- InGa$_5$As$_4$Sb$_2$ in No. 25: DFT-r2SCAN calculated widest gap near the Fermi level 0.249 eV, calculated gap between filled and empty levels 0.249 eV
- Ta$_4$AlC$_3$ MAX phase, Zr$_{Al}$ center, 25% Zr: GAM density of states within about 0.4 eV of the Fermi level 0.376 states/eV per atom
- YScZn$_6$ in No. 123, Li$_{Zn}$ center (next to 2 Sc, 2 Y and 10 Zn), 1 in 24: DFT-PBEsol density of states within about 0.4 eV of the Fermi level 0.290 states/eV per atom
- Co$_4$Ni$_3$Ag in No. 10, v$_{Ag}^{0}$ center, 32-atom cell, from the pure elements: MACE-MPA-0 (machine-learned potential) defect formation energy 0.04 eV
- Ca$_3$NTe in No. 221, N$_{i}^{0}$ center, 40-atom cell, from the pure elements: DFT-PBEsol defect formation energy -0.81 eV
- Be2C in Fm-3m: r²SCAN+D3(BJ) calculated band gap 1.52 eV
- Sc$_8$PdCu$_2$ in No. 12, (110) surface plane, 4.5 Å film: DFT-HSE06 (remark: doubtful: it includes the strain energy of another functional's geometry) surface energy 1.40 J/m²
- CrWCN in No. 156, O$_{N}$ center, 1 in 9: DFT (LDA) density of states within about 0.4 eV of the Fermi level 0.531 states/eV per atom, spin polarisation near the Fermi level 10.45 %, net spin moment of the cell 2.504 μB, largest spin moment on one atom 1.040 μB
- IrCuIn$_4$ in No. 69, v$_{Ir}^{0}$ center, 24-atom cell: DFT-r2SCAN density of states within about 0.4 eV of the Fermi level 0.458 states/eV per atom
- LuBiO2 in R-3m, (11-20) surface, 6.8 Å film: DFT-r2SCAN ionization potential 2.80 eV
- MnFe$_3$Ni$_2$ in No. 99, (110) surface plane, 6.0 Å film: DFT-HSE06 (remark: doubtful: it includes the strain energy of another functional's geometry) surface energy 1.79 J/m²
- HfTi$_4$S$_{10}$ in No. 164, v$_{Ti}^{0}$ center (site 1 of 2), 45-atom cell, from the pure elements: rev-vdW-DF2 (remark: doubtful: it includes the strain energy of another functional's geometry) defect formation energy 6.08 eV
- CaAg$_3$In in No. 107: rev-vdW-DF2 (remark: doubtful: it includes the strain energy of another functional's geometry) energy of formation -0.17 eV per atom
- CoNi$_7$ in No. 225: MEAM (force field) shear modulus (Hill average) 94.16 GPa, Young's modulus (Hill average) 243.3 GPa, elastic constant C11 272.8 GPa, elastic constant C12 156.1 GPa, elastic constant C44 129.8 GPa, highest zone-centre vibration of the computed cell 320.5 cm⁻¹
- ZnBi$_2$F$_{12}$, v$_{F}^{0}$ center (site 3 of 6) in a sheet, 30-atom cell: DFT-PBEsol (remark: doubtful) net spin moment of the cell 0.500 μB, largest spin moment on one atom 0.098 μB
- Ba3Ag2 in R-3, Au substituting for Ag, 1 in 12: DFT-HSE06 substitution energy -0.92 eV